Computed values

Crystal  Symmetry  System  Theory  Remark  Electron capture barrier E$_{b}$ (classical, CCD, initial charge state q = +4) [eV]  Marcus-theory energy barrier to electron capture, initial charge +4 [eV]
monoclinic HfO2  P21/c  C on O's site, on the O site with 3 Hf neighbours at a mean 2.08 Å, net spin 0 μB at charge +4 and 1 μB at charge +3, in a metastable form at charge +4  DFT (r2SCAN)  it has rearranged away from the named sites; such barriers missed their lab check, and real ones can be far lower  0.81  0.61